First-principles data

Q: What does r2SCAN meta-GGA give for trigonal Zr2Ta2GaB6 (P3m1, trigonal)?
A: The modulus of elasticity in shear is 170 GPa and the Young's modulus is 408 GPa.